Simulation summary

According to RPBE, the (0001) MnFeSi surface in P3m1 has an O adsorption energy (RPBE) of -0.18 eV.
According to r2SCAN meta-GGA, TaPt5Al in P4/mmm has a bulk modulus B of 230 GPa.